Computed values

formula & case & theory & remark & result \\
\hline
H-passivated Si(001)-2×1 & band of the symmetric B-H stretch of BH2 bonded to Ge and Si (one mode per cell) at the reacting site after the step BH3(g) + H* → BH2* + H2(g) (at a surface Ge atom next to Si), 2.4 nm² cell & r2SCAN+rVV10 & the product may have lower forms & mean length of the stretching bonds 1.196 Å; Cartesian force constant between the bond's two atoms (along the bond) 21.7 eV/Å² \\
Ge(110) covered with hydrogen except at the reacting site & band of the Ge-H stretch of GeH bonded to three Ge (2 modes per cell) at the reacting site after the step PH3(g) → PH2* + H* (at two bonded surface atoms (bare Ge and bare Ge)), 1.4 nm² cell & r2SCAN+rVV10 & the product may have lower forms & mean length of the stretching bonds 1.544 Å; Cartesian force constant between the bond's two atoms (along the bond) 14.7 eV/Å² \\
amorphous SiO2 with 4.1 OH per nm² & band of the symmetric C-H stretch of CH3 bonded to N (2 modes per cell) at the reacting site after the step O-H* + SiMe3(NMe2) → O-SiMe2(NMe2)* + CH4, 1.5 nm² cell & PBEsol & one small patch, and a learned potential made the glass; the product may have lower forms & mean length of the stretching bonds 1.106 Å \\
β-Si$_{3}$N$_{4}$(0001) functionalized with NH$_{2}$ at 6.0/nm² and NH at 6.0/nm² & band of the C-C stretch of CH bonded to two C and Hf (the higher in wavenumber of 2 such; 2 modes per cell) at the reacting site after the step N-H* + HfCp(NMe2)3 → N-Hf(C5H5)(NMe2)2* + HNMe2, 1.5 nm² cell & PBEsol & the product may have lower forms & mean length of the stretching bonds 1.417 Å \\